Simulation summary

At the HSE06 level, the (C(B) + H(i)) complex in BN (F-43m) (charge -1, spin 1/2, about Cs symmetry, nucleus: B with 4 N at 1.53 to 1.57 Å, 2.21 Å from the atom with the most spin, mean of 2 alike) (remark: this charge is never the stable one; in a test radical the isotropic part was over 25% off the all-electron value) shows an isotropic ¹¹B hyperfine coupling a of 6.26 MHz and an axial ¹¹B hyperfine coupling b (A∥ = a + 2b) of 1.31 MHz.